First-principles data

With HSE06, we obtain for a neutral C-on-N antisite defect in NbMo3C2N2 [P-6m2, hexagonal] (cell size N_atoms = 32) an electronic density of states near the Fermi level (within about 0.4 eV) of 0.195 states/eV per atom.

Calculations on a (11-20)-oriented surface of TaCu2 [P6/mmm, hexagonal] (t_film = 8.4 Å) with rev-vdW-DF2 yield an electronic density of states near the Fermi level (within about 0.2 eV) of 0.873 states/eV per atom.

Calculations on the (001) surface of Mn2Pd3Au6 [C2/m] (9.8 Å film) with optPBE-vdW yield an electronic density of states near the Fermi level (within about 0.2 eV) of 0.416 states/eV per atom, a DOS spin polarization near EF of -21.01 % and a largest local magnetic moment (spin contribution) of 4.027 Bohr magnetons.

With HSE06, we obtain for a (10-10)-oriented surface of K4ZnSb2 [R-3m, rhombohedral] (t_film = 8.6 Å) a computed smallest valence-to-conduction band gap at the same k-point of 0.890 eV.

Calculations on a (100)-oriented surface of manganese aluminum [Pmma, orthorhombic] (t_film = 14.9 Å) with r²SCAN (remark: doubtful) yield a surface energy of 1.54 J/m².

Calculations on a neutral Hg vacancy in a sheet of mercury selenide (cell size N_atoms = 32) with r²SCAN yield a thickness between the outermost atoms of 3.882 Å, an average outward breathing displacement of the defect's nearest neighbours of -0.645 Å and a max. displacement of host atoms of 1.409 Å.

With PBEsol, we obtain for a (110)-oriented surface of YMoN3 [P21/m, monoclinic] (t_film = 8.9 Å) an E_vac − E_CBM of 4.08 eV.

Calculations on a neutral Mg vacancy in MgZr2Al [I4/mmm, tetragonal] (32-atom cell, chemical potentials of the pure elements) with PBEsol yield a formation energy of 1.78 eV.

With r²SCAN+rVV10, we obtain for Cd2Zn2Hg2S3Se3 [Cm, monoclinic] (remark: doubtful: it includes the strain energy of another functional's geometry) an E_form of -0.61 eV atom⁻¹.

Calculations on Zr6AlGaSe2 [Amm2, orthorhombic] with r²SCAN+SOC yield a V/N of 21.3 A^3/atom.

Calculations on a Sr substitutional on Ca in Ca2Ni4InSb3 [C222, orthorhombic] (on 1 of 6 sublattice sites) with AM05 yield an electronic density of states near the Fermi level (within about 0.4 eV) of 0.578 states/eV per atom.

With HSE06, we obtain for a neutral As vacancy (site 1 of 4) in ordered In0.5Ga0.5As [R3, rhombohedral] (cell size N_atoms = 32) (remark: doubtful) a M_tot per cell of 0.250 Bohr magnetons and a largest local magnetic moment (spin contribution) of 0.020 Bohr magnetons.

Calculations on a Hf substitutional on Nb in TaNb2Mo5 [I4/mmm, tetragonal] (on 1 of 8 sublattice sites) with r²SCAN+SOC yield an electronic density of states near the Fermi level (within about 0.4 eV) of 0.589 states/eV per atom.

Calculations on ordered Mg0.5Hg0.5Se [P1, triclinic] with HSE06 yield a cell length a of 4.063 Å, a b of 6.705 Å and a c of 8.153 Å.

Calculations on a Mn substitutional on Cu in LaCu2Sb2S2O4 [Fmmm, orthorhombic] (on 1 of 6 sublattice sites) with r²SCAN+rVV10 yield a cell length a of 5.420 Å, a b of 5.422 Å, a c of 23.78 Å, a mean distance between the dopant and its 4 nearest neighbours of 2.339 Å and an atomic volume change ΔΩ/Ω0 of 0.810 %.

With LDA, we obtain for the (11-20) surface of MgZn3Te4 [P3m1] (6.5 Å film) an E_vac − E_CBM of 3.37 eV.

Calculations on Cs2ZnSnSe4 [I-42m, tetragonal] with RS-DDH yield a computed energy band gap of 3.16 eV.

Calculations on W3Si5C8 [Cm, monoclinic] with r²SCAN yield a cell length a of 19.81 Å, a b of 3.185 Å and a c of 5.881 Å.

Measurements on Cu3Si (phase not stated) find a formation enthalpy of -13.6 kJ/mol. With r²SCAN, we obtain for tricopper silicide [P63/mmc, hexagonal] an E_form of -0.05 eV atom⁻¹.

When Rb (phase not stated) is measured, the work function is 2.16 eV (relatively uncertain value, photoemission). Calculations on a (001)-oriented surface of rubidium [I4/mmm, tetragonal] (t_film = 16.0 Å) with LDA+SOC yield a work function Φ of 2.26 eV.

With r²SCAN, we obtain for neutral interstitial O in Zr4C2SbAs [P-6m2, hexagonal] (cell size N_atoms = 32) a max. displacement of host atoms of 0.323 Å.

Calculations on an Ag substitutional on Cu (site 2 of 3) in TiCu3Zn4 [P4/mmm, tetragonal] (on 1 of 12 sublattice sites) with PBEsol yield an electronic density of states near the Fermi level (within about 0.4 eV) of 0.493 states/eV per atom.

With TM, we obtain for a Cr substitutional on In (site 1 of 2) in bixbyite indium(III) oxide [Ia-3, cubic] (on 1 of 16 sublattice sites) a M_tot per cell of 3 Bohr magnetons and a largest local magnetic moment (spin contribution) of 2.818 Bohr magnetons.

Calculations on the (100) surface of VPd [P4/nmm] (4.6 Å film) with HSE06 (remark: doubtful: it includes the strain energy of another functional's geometry) yield a surface energy of 1.69 J/m².

Calculations on a (010)-oriented surface of ordered Si0.5Ge0.5 [Cm, monoclinic] (5.9 Å thick hydrogen-passivated film) with r²SCAN yield a distance between the slab's top and bottom atomic planes, not counting H of 3.912 Å and a smallest separation between two non-hydrogen atoms of 2.340 Å.

With HISS, we obtain for a (10-10)-cut slab of AgTl2VCl6 (roughly 12 angstroms thick, using the ordered phase's crystallographic axes, outermost chlorine atoms replaced by iodine) a net magnetic moment μ of 0.20 μB per atom.

Calculations on Bi substituting for Ni in Ni3In [P63/mmc] (1 in 18) with PBEsol yield a cell length a of 5.351 Å, a c of 4.270 Å, a mean distance between the dopant and its 12 nearest neighbours of 2.741 Å and an atomic volume change ΔΩ/Ω0 of 5.108 %.

With PBEsol+DMFT, we obtain for tetragonal SRO [I4/mcm, tetragonal] a max. long-lived d moment (PM state) of 1.185 Bohr magnetons and a largest instantaneous d-shell magnetic moment of 1.839 Bohr magnetons.

With LDA, we obtain for a nanosheet of vanadium diselenide [P63/mmc, hexagonal] (4 ML) an electronic density of states near the Fermi level (within about 0.2 eV) of 0.754 states/eV per atom, a DOS spin polarization near EF of -16.64 % and a largest local magnetic moment (spin contribution) of 0.730 Bohr magnetons.

With r²SCAN, we obtain for a (010)-oriented surface of Pb5CdSe6 [C2/m, monoclinic] (t_film = 19.1 Å) an E_vac − E_CBM of 3.81 eV.

Calculations on a neutral Sc vacancy (site 1 of 2) in Sc2In3GaN6 [Pm, monoclinic] (cell size N_atoms = 24) with r²SCAN yield an average outward breathing displacement of the defect's nearest neighbours of 0.120 Å and a max. displacement of host atoms of 0.182 Å.

With r²SCAN, we obtain for a neutral Rb vacancy in CsRbAgSb [P21/m] (32-atom cell, from the pure elements) (remark: doubtful: it includes the strain energy of another functional's geometry) a formation energy of 1.65 eV.